Computed values

Formula	Symmetry	Case	Method	Remark	Result
Si-Si cleavage step of SiGe etching by aqueous HF (modeled with the Si(OH)3-Si(SiH3)2GeH3 cluster)	-	microsolvated by 3 extra waters, 1 mol/L etchant, associative route	PBE0-D3(BJ)/SMD//B3LYP-D4	this method missed its lab check; in ωB97M-V/SMD it lies below a neighboring minimum, so is no barrier from that side	Gibbs energy ΔG of transition state 3 (hydrogen transfer step) with respect to infinitely separated reactants at 25 °C 23.5 kJ/mol
hydrogen-free silicon oxycarbide glass with 9 atomic percent carbon (simulated as Si42C10O64)	-	reaction Si-C + CH3OH → Si-OCH3 + H-C of one molecule with one Si-C bond, at one 1.93 Å bond picked as typical, with the attacked Si bonded to 2 O and 2 C, and the leaving C to 4 Si at angles of 109°, 113° and 117° to the bond, with the molecule beside it, before it reacts	r²SCAN+rVV10	the glass is a bond-switching model; other bonds change too	interatomic distance from the attacked Si center to the leaving-group C 1.93 angstrom; Si···O separation of the attacked centre and the guest molecule's O 4.05 angstrom; distance of the transferred hydrogen atom from the molecule's oxygen atom 0.97 angstrom; interatomic distance between the departing C and the migrating H 5.26 angstrom
isolated slab with 8 metal-atom layers built from bulk P21/c Hf0.5Zr0.5O2 in the (011) orientation	-	alternating planes of hafnium and zirconium, uptake of 1 HF per 38 Å² cell on each face	r²SCAN+rVV10	not checked against measurements; sensitive to the arrangement of H; the k-mesh can miss a band edge	E_vac − E_VBM at the surface with the higher E_vac 7.64 eV; ionization energy (IE) on the side with the lower vacuum energy 7.58 eV; electron affinity E_ea of the termination with the higher vacuum energy 3.25 eV; E_vac − E_CBM on the side where the vacuum level is lower 3.19 eV; calculated band-gap energy (counting any surface states) 4.4 eV
amorphous In-Ga-Zn oxide (In:Ga:Zn = 1:1:2)	-	O atom (bonded to 2 Ga and 2 Zn; to 1 Ga and 2 Zn without the defect; 3.82 Å from the defect) at an O vacancy (charge +2; the missing O was bonded to 1 Ga and 2 Zn; nearest metals Zn at 2.4 Å, Zn at 2.5 Å, Ga at 3.0 Å, Zn at 3.1 Å and Ga at 3.3 Å)	r²SCAN	such values missed their lab check; a learned potential made the glass	nuclear quadrupole coupling constant C_Q of ¹⁷O 2.13 MHz; EFG asymmetry parameter η 0.73
SiH3SiH2 adsorbed on Si-terminated tetragonal MoSi2(112) precovered with 1.8 C6H6 per nm²	-	surface cell area 1.65 nm²	optB88-vdW//rev-vdW-DF2	the same calculation in rev-vdW-DF2 missed its lab check on clean surfaces	formation energy ΔE_f with respect to gaseous SiH4 and H2 -0.83 eV
GaN	P63mc	ordered alloy with Sc on 1 of 8 Ga sites, wurtzite structure, neutral Ga7ScN8 cell of symmetry P3m1, in tension along [0001], other stresses relaxed	HSE06 on r²SCAN geometries	not checked against measurements; earlier instabilities weren't tested	theoretical tensile strength (estimated at the strain of the r2SCAN stress peak) 30.5 GPa
amorphous Ga2O3	-	reaction Ga-O + NH3 → Ga-NH2 + H-O of one molecule with one Ga-O bond, at one 1.88 Å bond picked as typical, with the attacked Ga bonded to 4 O, and the leaving O to 3 Ga at angles of 123° and 136° to the bond	r²SCAN+rVV10	barely checked against measurements; a learned potential made the glass; other bonds change too; probably about 0.2 eV too low, to judge by coupled cluster on molecules; the search is unsure in glasses with a metal; includes the molecule's move from another atom, where it may react more easily; the attacked bond doesn't fully break	barrier height from the molecule's lowest-energy configuration adjacent to the bond 1.50 eV
silicon (Si)	-	S–S complex (SSi–SSi), charge +1, spin 1/2, about D3d symmetry, nucleus: Si with 4 Si at 2.35 to 2.37 Å, 5.91 Å from the atom with the most spin, mean of 12 alike	HSE06	probably depends on the cell's size; sensitive to the k-mesh; the isotropic part lacks core polarization	A_iso(²⁹Si) -10.9 MHz; ²⁹Si dipolar hyperfine coupling T (A∥ = a_iso + 2T) -0.37 MHz
the aqueous cleavage of the Zr-O bond of Zr(OH)3-OZr(OH)3 (a cluster model of ZrO2) by water	-	no further explicit waters, etchant at 1 mol/L, hydrolysis	B3LYP-D4/C-PCM	this method missed its lab check; the metal has fewer neighbors than in many solids, so may react far more easily than its film; the metal may hold too few waters; ωB97M-V's barriers on metals are below measured ones; forms with a further bridge, which can be much lower, were left out	increase in Gibbs energy at 25 °C across the pair of points setting the barrier in ωB97M-V 53.2 kJ/mol
the gas-phase protolysis PtF6 + CH3CH(CH3)OH → Pt(CH3CH(CH3)O)F5 + HF	-	-	ωB97X-D3(BJ)	a species has a lower, rearranged form	Pt-O bond length in the first product (bond formed by the reaction) 2.00 angstrom; Pt-O Mayer BO (bond formed, product 1) 0.60; q_Hirshfeld(Pt) in product 1 0.90 e
parallel WSi2N4 bilayer sliding from AbBcBbA BcCaCcB to AbBcBbA CaAbAaC stacking	-	under a normal load of 4 GPa, stacking sequence read from the bottom, uppercase = anion	optB86b-vdW	not checked against measurements	shear DW energy (FK model) 2.320 eV/nm; γ_DW (tensile, Frenkel-Kontorova) 3.868 eV/nm; tensile domain wall width (Frenkel-Kontorova model) 8.35 nm
indium phosphide (InP)	-	N–O complex (NP–OP), charge +1, Cs symmetry, local vibrational mode: the highest of 6, mainly a stretch of In-N	RPBE at r²SCAN's lattice	the structure may be metastable in r2SCAN	harmonic frequency calculated in the 64-atom host supercell with one k-point 468 cm^-1